Compound	Case	Method	Remark	Reaction energy without zero-point or thermal corrections [eV]	Free energy of reaction, ΔG$_{r}$, at 200 °C and a partial pressure of 1 bar for each gas [eV]	Free energy of reaction, ΔG$_{r}$, at 300 °C and a partial pressure of 1 bar for each gas [eV]	Free energy of reaction, ΔG$_{r}$, at 400 °C and a partial pressure of 1 bar for each gas [eV]
reaction Ru(C6H6)(chd)(g) + 6 N2H4(g) → Ru(s) + 12 HCN(g) + 13 H2(g)	chd: 1,3-cyclohexadiene	rev-vdW-DF2	this method missed its lab check, putting depositions too far uphill	13.39	-2.51	-5.07	-7.66
process that consumes Mo(PF$_{3}$)$_{6}$(g) and 3 O$_{2}$(g) and evolves 6 POF$_{3}$(g) per atom of solid molybdenum deposited	-	optB88-vdW//rev-vdW-DF2	this method missed its lab check, putting depositions too far uphill	-13.42	-14.73	-14.99	-15.23